{"compound": "gaseous RhCp(CO)(PF3)", "system": "name: carbonyl(cyclopentadienyl)(trifluorophosphine)rhodium", "method": "ωB97M-V//ωB97X-D3(BJ)", "rhodium 4d content of the orbital containing the added electron in the relaxed negative ion [%]": 36, "carbon 2p content of the orbital containing the added electron in the relaxed negative ion [%]": 33, "phosphorus 3s content of the orbital containing the added electron in the relaxed negative ion [%]": 9, "carbon 2s content of the orbital containing the added electron in the relaxed negative ion [%]": 6, "oxygen 2p content of the orbital containing the added electron in the relaxed negative ion [%]": 4, "fraction of the relaxed anion's excess-electron orbital outside the occupied free-atom shells [%]": 6}